Simulation summary

PBEsol+DMFT run on MnO6PbW in P312, keeping the BaMnWO6 lattice finished: calculated energy gap = 2.15 eV
SevenNet-0 (machine-learned potential) run on Cs2PuO2F4 in C2/m (remark: without LO-TO splitting) finished: highest optical phonon frequency at Γ = 908 cm^-1
PBEsol+D3(BJ) run on B2Cl3I3 in P-6 (remark: doubtful: it includes the strain energy of another functional's geometry) finished: E_f = -0.69 eV atom⁻¹
PET-OMat-S (machine-learned potential) run on Ru3V5 in P4/mmm, +1.5% (001) biaxial strain finished: E(ε) − E(0) = 7.426 meV/atom, avg. in-plane stress (+ = tension) = 5.854 GPa
rMGGAC run on C6HI2N3O6 in C2 (remark: doubtful) finished: conduction-band effective mass = 4.42 m_e
LDA (VWN) run on AuPd3 in Cmmm finished: density of electronic states g(E) within roughly 0.2 eV on either side of the Fermi level = 1.537 states/eV per atom, average vF = 2.671 10⁵ m/s
TPSS run on CaHMgP in R-3m, +1% (0001) biaxial strain finished: conduction-band effective mass = 0.50 m_e
HSE12s run on La4Zr3TiBi2Sb2 in C2 finished: calculated energy gap = 0.00 eV
GGA-PBEsol run on MnSbTi in P4/nmm finished: lowest Γ-point phonon frequency excluding acoustic modes (imaginary reported as negative) = 101.2 cm^-1
PET-OMAD-S (machine-learned potential) run on In4Ga2P3As3 in P3m1 (remark: without LO-TO splitting) finished: highest optical phonon frequency at Γ = 350 cm^-1
r²SCAN run on Cd4PbTe5 in R3m finished: harmonic mean of the directional hole effective masses = 0.636 m_e
HSE run on MgCrF5 in C2/c finished: E_f = -3.29 eV atom⁻¹
vdW-DF2 run on Al3NiY3Zn2 in P-62m, under uniaxial strain of +1% in the [0001] direction finished: density of electronic states g(E) within roughly 0.2 eV on either side of the Fermi level = 0.731 states/eV per atom, E(ε) − E(0) = 0.269 meV/atom, uniaxial stress σ (positive in tension) = 0.374 GPa
r²SCAN run on GaIn7Sb8 in P-4m2, under uniaxial strain of +1.6% in the [110] direction finished: unit-cell parameter a = 4.627 Å, lattice constant c = 25.89 Å, theoretical density = 5.536 g/cm³, average distance from each atom to its closest neighbor = 2.816 Å, shortest Ga nearest-neighbour distance = 2.725 Å, maximum first-shell Ga–neighbour separation r_max = 2.725 Å
GGA-PBEsol run on Al2C3Hf2 in C2/m finished: E_f = -0.39 eV atom⁻¹
GGA-PBEsol run on IrRu7 in Fm-3m finished: E_f = 0.06 eV atom⁻¹